Calculated properties

r2SCAN+rVV10 predicts that the reaction B-N + H2 → B-H + H-N of one molecule with one B-N bond in amorphous SiBCN with 8 at.% H (Si₂₈B₂₄N₅₄C₈H₁₀ model) (at one 1.49 Å bond picked as typical, with the attacked B bonded to 2 N and 1 C, and the leaving N to 1 B and 2 Si at angles of 104° and 129° to the bond, with the molecule beside it, before it reacts) (remark: the glass is a bond-switching model) has an atoms-in-molecules (AIM) charge on the B undergoing attack of 2.17 e, a leaving N Bader charge of -2.29 e, a Bader charge of the molecule-derived attacking H of 0.02 e and a q_Bader(transferred H) of -0.03 e.